DFT results

[LAK on r2SCAN geometries] am-InGaZnO4, O atom (bonded to 2 In, 1 Ga and 1 Zn; 2.72 Å from the defect) at an O vacancy holding one H (charge -1; as H on metal; the missing O was bonded to 3 In and 1 Zn; nearest metals Zn at 1.6 Å, In at 2.0 Å, In at 2.3 Å, In at 2.5 Å and Ga at 3.6 Å) (remark: such values missed their lab check; a learned potential made the glass; metals trap two of the electrons, and in HSE06 such forms are almost never as stable as charge +1): ¹⁷O quadrupolar coupling constant C_Q = 2.30 MHz